CaAuF₅ (P1̄), +0.5% biaxial strain in the (001) plane
functional: DFT-r2SCAN
remark: doubtful: two programs disagree under PBEsol
lattice constant b: 5.109 Å

ordered AlAs₀.₆Sb₀.₄ (Imm2)
functional: DFT-r2SCAN
remark: doubtful: two programs disagree under PBEsol
lattice constant b: 20.83 Å

PdSe₂Br₂Cl₄ (P1̄)
functional: r2SCAN+D3(BJ)
remark: doubtful
lattice constant b: 6.594 Å

CsRbS2 (Pmc21)
functional: DFT-r2SCAN
remark: doubtful: two programs disagree under PBEsol
lattice constant b: 5.782 Å

InAu₂AsS₄ (P1), at 4 GPa
functional: DFT-PBEsol
remark: doubtful
lattice constant b: 5.965 Å
change in volume: -16.59 %

TlHPbF₆ (P1)
functional: DFT-PBEsol
remark: doubtful
lattice constant b: 6.029 Å
lattice constant c: 6.036 Å

WOF₃ (Cmcm), +2.4% biaxial strain in the (100) plane
functional: r2SCAN+rVV10
lattice constant b: 5.646 Å
lattice constant c: 5.630 Å
density: 6.652 g/cm³
mean distance to the nearest neighbour: 1.909 Å
longest distance from W to its first shell of neighbours: 2.124 Å
strain normal to the (100) plane: -0.739 %

tin dioxide (SnO₂) (P2₁)
functional: DFT-PBEsol
remark: doubtful
lattice constant b: 9.634 Å